| Formula | System | Method | Remark | Result |
|---|---|---|---|---|
| amorphous InGaZnO4 | O atom (neighbours Ga at 1.85 Å (which has 4 O), Ga at 1.89 Å (4 O), Zn at 1.93 Å (4 O); 3.27 Å from the defect) at an O vacancy (charge +2; the missing O was bonded to 2 In and 1 Zn; nearest metals In at 2.2 Å, Ga at 2.4 Å, Zn at 2.7 Å, Ga at 3.0 Å and In at 3.0 Å), 1 eV broadening, energy scale calibrated to ZnO's measured peak | r²SCAN with a full core hole | not checked against measurements; a learned potential made the glass | O K-edge peak absorption cross section (single peak) 1.24 Mb |
| a-InGaZnO (In:Ga:Zn = 2:1:1) | O atom (neighbours Ga at 1.80 Å (which has 4 O), Ga at 1.81 Å (4 O), In at 2.60 Å (6 O)), sample 2, generated by quenching, no defect introduced, smeared by 1 eV, energy axis anchored to the peak position measured for ZnO | r²SCAN with a full core hole | not checked against measurements; a learned potential made the glass | maximum cross-section σ_max of the 1st of 3 O K-edge absorption peaks 0.98 Mb; X-ray absorption cross-section σ at the 2nd of 3 O K-edge peaks 0.68 Mb; peak absorption cross section σ_peak at the oxygen K edge (3rd peak out of 3) 0.51 Mb |
| amorphous In-Ga-Zn oxide (In:Ga:Zn = 1:3:2) | O atom (neighbours Ga at 1.85 Å (which has 4 O), Ga at 1.88 Å (4 O), In at 2.12 Å (5 O); 3.12 Å from the defect) at an O vacancy (charge +2; the missing O was bonded to 1 In and 2 Ga; nearest metals Ga at 2.2 Å, In at 2.6 Å, Ga at 3.0 Å, Zn at 3.4 Å and In at 3.5 Å), 1 eV broadening, energy scale calibrated to ZnO's measured peak | LAK with a full core hole on r²SCAN geometries | not checked against measurements; a learned potential made the glass; includes a lasting rearrangement of the glass | maximum cross-section σ_max of the 1st of 4 O K-edge absorption peaks 0.98 Mb; X-ray absorption cross-section σ at the 2nd of 4 O K-edge peaks 0.90 Mb; peak absorption cross section σ_peak at the oxygen K edge (3rd peak out of 4) 0.86 Mb; O K-edge XAS peak cross-section (peak 4 of 4) 0.44 Mb |
| a-InGaZnO (In:Ga:Zn = 2:1:2) | O atom (neighbours Ga at 2.01 Å (which has 6 O), In at 2.17 Å (6 O), Zn at 2.22 Å (5 O), In at 2.26 Å (5 O)), sample 4, generated by quenching, no defect introduced, smeared by 1 eV, energy axis anchored to the peak position measured for ZnO | r²SCAN with half a core hole | not checked against measurements; a learned potential made the glass | maximum cross-section σ_max of the 1st of 3 O K-edge absorption peaks 1.15 Mb; X-ray absorption cross-section σ at the 2nd of 3 O K-edge peaks 0.97 Mb; peak absorption cross section σ_peak at the oxygen K edge (3rd peak out of 3) 0.42 Mb |